Compound  Symmetry  Case  Functional  Remark  Result
α-cristobalite SiO2(101) with 4.9 single silanols per nm²  -  reaction O-TaCl4* + Si2H6 → O-TaHCl3* + SiH2(SiH3)Cl (ligand swap with a co-reactant; following O-H* + TaCl5 → O-TaCl4* + HCl; the grafted Ta is bonded to one O and one OH of the surface), 1.63 nm² cell  ωB97M-V//r²SCAN+rVV10  not checked against measurements  activation barrier relative to the adsorbed state 1.12 eV; apparent activation energy (TS relative to the separated reactants) 0.61 eV; reverse reaction barrier relative to the adsorbed product state 0.52 eV; max(Ej − Ei) over all states i and later states j of the reaction path, including the desorbed state 1.12 eV
[MoCl4(H2O)2] in water  -  octahedral, S = 1  ωB97M-V/SMD//B3LYP-D4 with 12 explicit outer waters  -  total IAO charge on the outer water molecules 0.38 e
AlH(CH3)2F(ads) → Al(CH3)2F(ads) + H(ads) on Al-terminated RuAl(100)  -  -  rev-vdW-DF2  this method puts whole depositions too far uphill  reaction energy at infinite separation of the adsorbed species 0.33 eV
gas-phase reaction SnF → Sn + F  -  -  CCSD(T)//PBE0-D3(BJ)  spin-orbit coupling is treated only roughly  bond-breaking enthalpy at 298 K 457.5 kJ mol⁻¹
amorphous In-Zn mixed oxide with a molar In-to-Zn ratio of 2:1  -  O atom (bonded to 3 In; 3.85 Å from the defect) at an O vacancy (charge 0; the missing O was bonded to 3 In; nearest metals In at 1.4 Å, In at 2.1 Å, In at 2.4 Å, In at 3.3 Å and In at 3.3 Å)  DFT (r2SCAN)  not checked against measurements; a learned potential made the glass; with the core hole its sign may differ  initial-state O 1s core-level shift (CLS) from the mean O binding energy in the defect-free film -0.20 eV; initial-state ΔBE(O 1s) vs. the same atom without the defect -0.06 eV
W at the grain boundary of a Σ7 (321)[-111] symmetric tilt bicrystal of bcc Mo  -  substitutional at Mo site, 1.08 solute atoms/nm²  LAK + Landauer transport  the same calculation in r2SCAN missed its lab check on pure metals' clean boundaries; the solute hardly binds there; the solute's site lies off the boundary plane; may not be converged  RA_doped − RA_clean 0.018 fΩ m²; ASR (area-specific resistance) 0.820 fΩ m²; mean electron reflectance 48.4 %; Landauer–Büttiker conductance per unit area 0.5911 ×10¹⁵ S/m²
alpha-quartz GeO2  -  v_{Ge}, charge -1, spin 1/2, about C1 symmetry, nucleus: Ge with 4 O at 1.73 to 1.74 Å, 4.42 Å from the atom with the most spin  r²SCAN on HSE06 geometries  this charge is never the stable one; the isotropic part lacks core polarization  isotropic ⁷³Ge hyperfine constant 1.10 MHz; ⁷³Ge anisotropic hf coupling A_aniso (A∥ = A_iso + 2A_aniso) 0.04 MHz
polar orthorhombic (Pca21) HfO2 with Er on 12.5% of the cation sites and compensating vacancies on 3.12% of the O sites  -  stress-free, one quasi-random Hf28Er4O62 cell, uniform polarization reversal with oxygen crossing the cation planes, through Pbcm  DFT (r2SCAN)  the same calculation in r2SCAN+rVV10 missed its lab check; real films switch at far lower fields  forward intrinsic coercive field (maximum-slope estimate from the switching path) 24.6 MV/cm; intrinsic coercive field for backward switching, from the steepest slope of the energy path 31.0 MV/cm
unsupported 4-cation-layer slab model of the (111) surface of cubic fluorite CeO2 (Fm-3m)  -  zero adsorbate coverage  r²SCAN+rVV10  not checked against measurements  average metal–oxygen bond distance for surface O bonded to 3 cations 2.34 Å; ⟨q_Bader⟩ of surface O_3c -1.19 e; average metal–oxygen bond distance for surface O bonded to 4 cations 2.34 Å; ⟨q_Bader⟩ of surface O_4c -1.18 e
polar orthorhombic Hf0.5Zr0.5O2 (space group Pca2_1) with 6.25% of the cations replaced by Gd and 3.12% of the anions replaced by F  -  zero stress, single Hf15Zr15Gd2O62F2 SQS, single domain, axis 1 ∥ long axis, axis 3 ∥ P (fluorite reference)  DFT (r2SCAN)  not checked against measurements  elastic constant C44 87 GPa; elastic constant C55 82 GPa; elastic constant C66 119 GPa
the reaction Al(CH3)2(Cp)* → Al(CH3)(Cp)* + CH3* on Al/Ni-terminated NiAl(110)  -  -  RPBE//rev-vdW-DF2  -  transition-state energy referenced to the vapor-phase reactant 0.51 eV
SiBrI2 adsorbed on the Si-terminated TiSi(210) surface (b < c < a)  -  -  optB88-vdW//rev-vdW-DF2  the same calculation in rev-vdW-DF2 missed its lab check; some starts fell apart, so it may be short-lived  formation energy relative to HBr(g), SiH4(g), HI(g) and H2(g) -4.45 eV
Co atom dissolved interstitially in amorphous SiO2  -  cell average, taking the minimum-energy configuration from each cell  r²SCAN+rVV10 on r²SCAN geometries  not checked against measurements; a learned potential made the glass  (+/2+) level relative to the valence band maximum 1.89 eV; (0/+) level relative to the valence band maximum 3.89 eV; (−/0) level relative to the valence band maximum 4.76 eV
zirconium cobalt phosphide ZrCoP  Pnma  at the r2SCAN equilibrium geometry, lattice constants ordered b < a < c  hybrid DFT (HSE06)  its Fermi surface is small, so slight doping could change this greatly  specific Sharvin conductance, (001) plane 0.0423 ×10¹⁵ S/m²; specific Sharvin conductance, (100) plane 0.0371 ×10¹⁵ S/m²; specific Sharvin conductance, (010) plane 0.0617 ×10¹⁵ S/m²; specific Sharvin conductance, (110) plane 0.0574 ×10¹⁵ S/m²; specific Sharvin conductance, (101) plane 0.0420 ×10¹⁵ S/m²; specific Sharvin conductance, (011) plane 0.0584 ×10¹⁵ S/m²
rutile modification of TiO2  -  (110) film clamped to the lattice of IrO2, space group Cmm2, the ideal rutile cell's axes a ≤ b  r²SCAN+rVV10  not checked against measurements; undoped rutile TiO2 comes out much too soft  average polar displacement of Ti along a 0.000 Å; mean Ti polar displacement along the b axis 0.000 Å; polar displacement parallel to c averaged over titanium sites 0.207 Å
surface reaction CH2NH2* → CH2* + NH2* on the N termination of ε-phase TaN(10-11)  -  -  harmonic transition-state theory on rev-vdW-DF2  this method missed its lab check on barriers  log10 of the forward rate coefficient in s⁻¹ at 200 °C 3.6; log10 of the forward rate coefficient in s⁻¹ at 300 °C 5.4; log10 of the forward rate coefficient in s⁻¹ at 400 °C 6.6; 300 °C reverse rate constant per site at unit coverages, log10(k/s⁻¹) -7.5
tungsten silicide WSi2  I4/mmm  Ta_{Si}  RPBE on r²SCAN geometries  not checked against measurements; may not be converged with the cell's size  E_sol(Ta), μ_Ta = E_bulk(Ta), μ_Si = E_bulk(Si) 2.46 eV
Ca-Mg-Pt compound Ca2MgPt2  Immm  (101) surface orientation, [11-1] transport direction, no grain boundaries, purely diffuse surface scattering  r²SCAN + a Boltzmann size-effect model  not checked against measurements; its bulk resistivity comes from a calculation that missed its lab check  thin-film resistivity at 295 K and 5 nm thickness 28.8 uOhm cm; thin-film resistivity at 295 K and 10 nm thickness 20.3 uOhm cm; thin-film resistivity at 295 K and 20 nm thickness 15.5 uOhm cm
HCl adsorbed on bare Co(0001)  -  coverage 1.19 per nm², intact  r²SCAN+rVV10  at best metastable, as a reacted form is lower in r2SCAN+rVV10  Bader net charge on the adsorbed molecule or its fragments 0.02 e; change in surface work function due to the adsorbate -0.48 eV; modulus of the adsorbate's Hirshfeld-projected spin magnetic moment 0.02 μ_B
InGaZnO4 (amorphous, quench rate = 3 K/ps)  -  Zn atom (bonded to 4 O and 1 H; to 4 O without the defect; 1.87 Å from the defect) at interstitial H (charge -1; as H on metal; nearest metals Zn at 1.7 Å, Zn at 1.9 Å, In at 2.2 Å, Ga at 2.7 Å and Ga at 3.1 Å)  DFT (r2SCAN)  not checked against measurements; a learned potential made the glass; usually not the lowest form at this charge; includes a lasting rearrangement of the glass; without the cell's charged background, about 0.2 eV higher per unit of positive charge; with the core hole its sign may differ  initial-state Zn 1s core-level shift (CLS) from the mean Zn binding energy in the defect-free film 0.14 eV; initial-state ΔBE(Zn 1s) vs. the same atom without the defect -0.04 eV
bare TiN (100) substrate  -  surface Ti atom (bonded to 5 N, and to Cl of the adsorbate; 0.1 Å above the adsorbate-free surface's top heavy atom; one of 2 alike) beside the adsorbed product of the step MoO2Cl* → MoO2* + Cl* (earlier: MoO2Cl2 dissociates at its bond to Cl), surface coverage 0.86 nm⁻²  r²SCAN ΔSCF on r²SCAN+rVV10 geometries  its lab check passed, but had no case like this; its calibration, in a metal, may not carry over; the product may have lower forms  Ti 2p3/2 core-level binding energy (CLBE, Fermi-level reference, aligned to one measured peak) 455.36 eV
C2H2* → 2 CH* on the Ru/Si-terminated (110) surface of CsCl-type RuSi  -  -  rev-vdW-DF2  not checked against measurements  reaction energy at infinite separation of the adsorbed species 0.45 eV
amorphous In-Ga-Zn-O (In:Ga:Zn = 5:1:6)  -  O atom (bonded to 4 In; 2.82 Å from the defect) at interstitial H (charge -1; as a hydroxyl; nearest metals In at 2.6 Å, Zn at 2.6 Å, In at 2.7 Å, Zn at 2.7 Å and In at 2.8 Å)  DFT (r2SCAN)  such values missed their lab check; a learned potential made the glass; the structure isn't a minimum in HSE06; it may ionize in a larger cell; metals trap two of the electrons, and in HSE06 such forms are almost never as stable as charge +1  NQCC C_Q for ¹⁷O 2.19 MHz; asymmetry parameter of the nuclear quadrupole interaction 0.72
gas-phase dissociation HfMe(OMe) → HfMe + OCH3  -  -  r²SCAN-D4//ωB97X-D3(BJ)  not checked against measurements  D_0 4.86 eV
hafnium copper antimonide Hf5CuSb3  P63/mcm  r2SCAN-relaxed structure  r²SCAN + spin-orbit coupling + Boltzmann transport with a constant mean free path  the same calculation in r2SCAN missed its lab check; so anisotropic that a polycrystal's value can lie far from the mean  weak-field ordinary Hall coefficient at 295 K with the magnetic field along the a axis 2.57 ×10⁻¹⁰ m³/C; weak-field ordinary Hall constant at 295 K for a c-axis field (positive if hole-like) -24.4 ×10⁻¹⁰ m³/C; direction-averaged initial slope dρ_H/dB of the ordinary Hall resistivity at 295 K (negative if electron-like) -6.43 ×10⁻¹⁰ m³/C
Σ5 (001) twist grain boundary in fluorite CoSi2  -  -  DFT (r2SCAN)  not checked against measurements; may include another fault beside the boundary; a lower structure may exist  σGB (grain boundary energy) 1.318 J m-2; grain boundary expansion (excess volume per unit area) 0.16 Å
amorphous In-Ga-Zn-O (In:Ga:Zn = 4:2:3)  -  In atom (bonded to 5 O at 2.08 to 2.19 Å), sample 1, generated by quenching, no defect introduced  r²SCAN with semicore states  such values missed their lab check, which had only other elements; a learned potential made the glass  C_Q(¹¹⁵In) 299 MHz
one Pt atom on free-standing monolayer 1H-MoTe2 with two Te vacancies, one in each face and as close as they can be  -  -  r²SCAN+rVV10  not checked against measurements; a trap on the path costs more to leave; leaving the opening costs more  penetration barrier through the sheet from the landing site 0.43 eV
F substituting for one Co atom at a depth of 0.1 Å in Co/Si-terminated CoSi(100)  -  relaxed F position: off-site  rev-vdW-DF2  this method missed its lab check on pure metals; the clean slab may be magnetic; metastable, as the impurity lies lower away from the site  ΔE_sub for μ(F) = E(HF gas) − ½ E(H2 gas) and μ(Co) = E(FM solid Co) -0.13 eV
amorphous In-Ga-Zn-O (In:Ga:Zn = 10:1:1)  -  In atom (bonded to 5 O at 2.10 to 2.18 Å) (the 2nd highest in coupling of 3 such), sample 2, generated by quenching, no defect introduced  DFT (r2SCAN)  such values missed their lab check, which had only other elements; a learned potential made the glass  C_Q(¹¹⁵In) 174 MHz; asymmetry parameter of the nuclear quadrupole interaction 0.36
exchange reaction SnCl4(g) + Si2H6(g) → SnHCl3(g) + SiH3SiH2Cl(g)  -  -  transition-state theory with Eckart tunneling on PW6B95-D3(BJ)//ωB97X-D3(BJ)  not checked against measurements  base-10 logarithm of the limiting high-pressure rate constant k∞ in cm³ molecule⁻¹ s⁻¹ at 100 °C -30.5; base-10 logarithm of the limiting high-pressure rate constant k∞ in cm³ molecule⁻¹ s⁻¹ at 200 °C -27.0; base-10 logarithm of the limiting high-pressure rate constant k∞ in cm³ molecule⁻¹ s⁻¹ at 300 °C -24.7; base-10 logarithm of the limiting high-pressure rate constant k∞ in cm³ molecule⁻¹ s⁻¹ at 400 °C -23.0
hydroxylated α-Al2O3(0001), with 15.3 bridging OH per nm²  -  C atom (in C6H17HfN2O; bonded to 2 H, N and C; one of 2 alike) of the adsorbed product of the step O-Hf(NEtMe)3* + H2O → O-Hf(NEtMe)2(OH)* + HNEtMe (earlier: Hf(NEtMe)4 binds at O-H and loses NEtMe as HNEtMe), coverage 0.73 per nm²  HSE06 ΔSCF on r²SCAN+rVV10 geometries  its lab check passed, but had no case like this; the product may have lower forms  C 1s BE (vs. E_vac of the adsorbate-free surface, one-point calibration to experiment) 289.51 eV